Calculated properties

According to r2SCAN+rVV10, the reaction AlCl3 → AlCl2* + Cl* (dissociative adsorption) on bare monoclinic HfO2(-111) (1.31 nm² cell) has a length of the new Al-O bond in the product of 1.81 Å and a length of the new Cl-Hf bond in the product of 2.88 Å.
According to r2SCAN+rVV10, the reaction O-H* + AlMe2(OiPr) → O-AlMe(OiPr)* + CH4 (first ligand exchange) on hydroxylated anatase TiO2(001), with 4.7 terminal OH per nm² (1.28 nm² cell) has a length of the new Al-O bond in the product of 1.84 Å.
At the r2SCAN+rVV10 level, the reaction AlMe3 → AlMe2* + Me* (dissociative adsorption) on clean w-ZnO(10-10) (1.34 nm² surface cell) shows a length of the new Al-O bond in the product of 1.94 Å and a length of the new C-Zn bond in the product of 1.94 Å.